Computed values

compound	symmetry	system	functional	remark	highest-frequency Γ mode without LO–TO splitting [cm⁻¹]
B2 AlPd	Pm-3m	-0.8% uniaxial strain along [110]	PBEsol	without LO-TO splitting	244
TiFePd	Imma, orthorhombic	-	PET-OMat-S (machine-learned potential)	without LO-TO splitting	358
Na2PbSn	P63/mmc, hexagonal	-	BLYP	without LO-TO splitting	152
HfTaNbZrO8	Cmm2	-	PET-OMat-S (machine-learned potential)	without LO-TO splitting	664